Calculated properties

With r²SCAN, we obtain for 2H-Au a calculated energy band gap of 0.00 eV. When Au (phase not stated) is measured, the band gap is 0 eV (a metal, no gap). With r²SCAN, we obtain for a neutral Si-on-Al antisite in AlNbCSi in R3m (28-atom cell, from the pure elements) (remark: doubtful: it includes the strain energy of another functional's geometry) a formation enthalpy of 0.65 eV. With GGA-PBEsol, we obtain for a thin film exposing the (0001) face of Mg₃Sn (about 13 Å thick, with zinc in place of the outermost magnesium) a calculated energy band gap of 0.00 eV. With PBE+D3, we obtain for neutral V_N (site 4 of 6) in AlIn₂N₃ in Cm, No. 8 (relative to the pure elements, supercell of 24 atoms) (remark: doubtful: it includes the strain energy of another functional's geometry) a formation enthalpy of 1.20 eV. With r²SCAN, we obtain for a neutral F vacancy in matlockite-type BaFCl in P4/nmm (24-atom cell) an average outward relaxation of the first-neighbor shell around the defect of 0.024 angstrom and a maximum host-atom displacement of 0.024 angstrom. Calculations on a (11-20) film of CdHgS2 (about 8 Å thick ({110} on the underlying cubic axes), with Se for the outermost S) with HSE06@PBE yield a calculated minimum direct energy gap of 1.761 eV. With WC, we obtain for the (010) surface of MoSi₆W₂ in Immm, No. 71 (7.9-Å-thick slab) a D(E) averaged from about 0.2 eV below to about 0.2 eV above E_F of 0.547 states/eV per atom. With GGA-PBE, we obtain for Nb substituting for Zr in rock-salt ZrN in Fm-3m (1 in 16) (remark: doubtful: it includes the strain energy of another functional's geometry) a ΔE_sub of 1.58 eV. Calculations on ordered Sn₀.₁₂₅Si₀.₃₇₅Ge₀.₅ in Pmm2, No. 25 with HSE06@PBE yield a calculated widest DOS gap near the Fermi level E_F of 0.812 eV and a calculated energy gap between occupied and unoccupied states of 0.812 eV. Calculations on N_O (next to 2 Al and 1 Si) in Al₂Ga₂O₈Si in Cm, No. 8 (doped with 6.25% nitrogen) with LDA yield a calculated energy gap between occupied and unoccupied states of 0.896 eV. With PBE+D3(BJ), we obtain for a sheet of BiSb3SeTe5 in Cm (3 layers) (remark: doubtful) an ionization energy of 4.49 eV. Calculations on the (112̄0) surface of Cu₂Pt in P3̄m1, No. 164 (4.0-Å-thick slab) with GGA-PBEsol yield a work function φ of 4.85 eV. With r²SCAN, we obtain for the (11-20) surface of Al2CO in P-6m2 (6.9 Å film) an electron affinity (EA) of 2.66 eV. With GGA-PBE, we obtain for the (111) surface of antifluorite Ir₂P (9.7-Å-thick slab) an average distance from each atom to its closest neighbor of 2.396 angstrom, a distance between the top and bottom atomic planes of the slab of 7.869 angstrom and a minimum atomic pair distance r_min of 2.389 angstrom. Calculations on AlGa₂InSb₄ in Ima2, No. 46 with PET-MAD-S 1.6 (machine-learned potential) yield an arithmetic mean of the Voigt and Reuss shear moduli of 24.72 GPa, an isotropic Young's modulus in the Voigt–Reuss–Hill (VRH) scheme of 63.01 GPa, a highest Γ-point phonon frequency of the simulation cell of 309.1 1/cm, an energy relative to the composition-weighted average of Ga₃AlSb₄ and In₃AlSb₄ in their Amm2 forms of 10.72 meV atom⁻¹, a Voigt-Reuss-Hill Poisson ratio ν_VRH of 0.274 and a Vickers hardness (empirical model) of 3.733 GPa. Calculations on MgZn2HgSe4 in Pmm2 with LDA yield a calculated energy band gap of 0.76 eV.